Computed values

1. cubic TaO (tantalum oxide) (space group Pm-3m): DFT (r2SCAN) spin polarization of the current (negative for minority spin) 0.00 %, minimum plasma energy ħω_p over all directions 5.32 eV, largest principal value of the plasma frequency tensor 5.32 eV, ρ0λ 12.8 10⁻¹⁶ Ω m², ρ0λ along the optimal transport axis 12.8 10⁻¹⁶ Ω m², highest ρλ among the transport axes 12.8 10⁻¹⁶ Ω m²
2. orthorhombic Tc-Ru compound TcRu2 (space group Cmcm): DFT (r2SCAN) spin polarization of the current (negative for minority spin) 0.00 %, minimum plasma energy ħω_p over all directions 6.73 eV, largest principal value of the plasma frequency tensor 7.79 eV, ρ0λ 6.0 10⁻¹⁶ Ω m², ρ0λ along the optimal transport axis 5.0 10⁻¹⁶ Ω m², highest ρλ among the transport axes 6.8 10⁻¹⁶ Ω m²